Computed values

compound & space group & system & method & remark & result \\
\hline
CuIn$_{2}$Se$_{3}$I & Cm & - & r2SCAN & - & mean atomic volume 29 Å³ per atom \\
K$_{3}$V$_{3}$O$_{8}$ & P-3m1 & - & r2SCAN+U, with HSE06's ε∞ & - & static relative permittivity 11 \\
chalcopyrite MgSnAs$_{2}$ & - & temperature: 300 & HSE06 & - & κ$_{L}$,c (300 K, BTE, HSE06) 14.54 W/(m·K) \\
wurtsalt ZnZrN$_{2}$ & P3m1 & - & r2SCANh, of the electrons alone, at long wavelengths & - & n$_{max}$ − n$_{min}$ 0.274; refr. index 2.716 \\
tetragonal Ca4GdSe5 & I4/m & - & r2SCAN & - & total magnetic moment per atom 0.0 μ_B/atom \\
Sr$_{3}$Ga$_{4}$O$_{9}$ & P-1 & - & r2SCAN0 & - & static relative permittivity 9 \\
Mg$_{4}$AuHg & Pmc2$_{1}$ & - & r2SCAN, from the optical spectrum & - & ω$_{p}$,intra 6.01 eV \\
Ga$_{4}$TeSe$_{3}$ & P6$_{3}$mc & - & r2SCAN+rVV10 & - & mean atomic volume 26 Å³ per atom \\
TlYSe$_{2}$(0001) surface & R-3m & - & r2SCAN+rVV10 & may be polar & surface energy 0.8 J/m² \\
Ti$_{2}$Pt(112) surface & I4/mmm & - & r2SCAN & - & WF 3.9 eV \\
orthorhombic MgSnN$_{2}$ & - & - & Boltzmann equation in the hybrid HSE06 & - & coherence (tunnelling) conductivity normalised to total κ$_{L}$ at 300 K (HSE06 + BTE) 0.20 %; highest-to-lowest directional ratio of lattice thermal conductivity κ$_{l}$ at 300 K obtained by solving the BTE with HSE06 1.09; κ$_{L}$ along the lowest-κ$_{L}$ direction (HSE06, 300 K) 44.9 W/(m·K); HSE06-BTE average phonon linewidth normalized by frequency at 300 K 0.36 %; direction-averaged lattice thermal conductivity κ$_{lat}$ at 300 K from the HSE06 phonon BTE 46.68 W/(m·K) \\
BaBi3 & Pm-3m & - & r2SCAN+rVV10 & - & calculated band gap E$_{g}$ 0.0 eV \\
HoCoGe3 & Cmmm & - & r2SCAN & 4f moments left out & total magnetic moment per atom 0.0 μ_B/atom \\
Zr$_{3}$RhO(130) surface & Cmcm & - & r2SCAN+rVV10 & - & surface energy 1.9 J/m² \\
Zr$_{3}$Os & I-42m & - & r2SCAN & - & calculated density 9.26 g/cm³; ΔE vs. competing phases 16 meV/atom; cohesive energy (E$_{coh}$) 6.59 eV/atom; DOS at the Fermi level 1.20 per eV per atom \\
Be2SeS & P-4m2 & - & BSE on r2SCAN & - & beryllium K-edge XANES linear dichroic signal 1.08 Mb; redshift of the first beryllium K-edge peak from the conduction band onset by the Bethe-Salpeter equation -0.2 eV \\